Computed values

Crystal  Case  Theory  Remark  Result
bare W(110)  WOCl4 adsorbed on a full inhibitor layer of butanethiol (bound by BuSH → C4H9* + S* + ½ H2; 2.7 per nm²), less one molecule per cell,, 1.48 nm² cell, gas at 10 Pa  transition-state theory on rev-vdW-DF2//r2SCAN+rVV10  not checked against measurements; with estimated vibrations  log10 of the fractional coverage of physisorbed or chemisorbed intact molecules in equilibrium with the gas at 400 °C, not counting reactions 0.0
amorphous Si3N4 with surface densities of 4.3 NH2 and 4.3 NH per nm²  bis(ethylcyclopentadienyl)ruthenium adsorbed on a full inhibitor layer of 2,2,6,6-tetramethyl-3,5-heptanedione (enol) (bound by Hthd + NH2* → C11H19O2* + NH3; 1.7 per nm²), 1.16 nm² cell, gas at 10 Pa  transition-state theory on rev-vdW-DF2//r2SCAN+rVV10  not checked against measurements; one patch of a glass that a learned potential made; the slab has a lower form; with estimated vibrations  log10 of the fractional coverage of physisorbed or chemisorbed intact molecules in equilibrium with the gas at 250 °C, not counting reactions -8.2